First-principles data

[r²SCAN+rVV10] TiNbS4 (space group P2/m, monoclinic) (remark: doubtful: it includes the strain energy of another functional's geometry): energy relative to the composition-weighted average of TiS2 and NbS2 in their P-3m1 forms = 3.684 meV/atom
[r2SCAN] Ta3Nb2 (space group I4/mmm), Mo substituting for Ta (next to 4 Nb and 4 Ta), 1 in 15: cell parameter a = 3.301 angstrom, c = 16.45 angstrom, avg. dopant–NN distance (8 neighbors) = 2.808 angstrom, volume change per atom = -0.607 %
[PBEsol] Ba3Sr3Mg2 (space group Immm, orthorhombic): lowest optical-branch frequency at the BZ center (negative for an imaginary mode) = 46.49 cm⁻¹
[HSE06] NaLiZnTe2 (space group P3m1, trigonal), (11-20) surface plane, 13.3-Å-thick slab: computed band gap = 2.43 eV
[HSE06] Zr3Nb2MoN6 (space group P3m1, trigonal), titanium replacing niobium (Ti_Nb) (site 2 of 2), 1 out of 8 (remark: doubtful: it includes the strain energy of another functional's geometry): substitution energy E_sub = -0.86 eV
[HSE06] SrCaMg5Ag (space group Pm, monoclinic): electronic density of states near the Fermi level (within about 0.4 eV) = 0.415 states/eV per atom
[HSE06] TiWSi (space group Pnma, orthorhombic), niobium replacing titanium (Nb_Ti), 1 out of 8: electronic density of states near the Fermi level (within about 0.4 eV) = 0.357 states/eV per atom
[HSE06] Ni2Ga2Al, (11-20) surface slab, roughly 8 angstroms thick, using the ordered phase's crystallographic axes, outermost aluminum atoms replaced by tin: computed band gap = 0.00 eV